Calculated properties

interstitial H atom in the vicinity of the a-HfO2/a-In2O3 interface (site in a-HfO2 at 3.4 Å from interface no. 1, bound to 1 O in the +1 state and to 2 Hf in the -1 state) was studied in HISS (remark: one site in one model; one charge is only metastable; its depth differs with its charge; the same calculation in HSE06 missed its lab check), where its (+1/0) charge transition level above the a-In2O3 VBM equals 6.51 eV.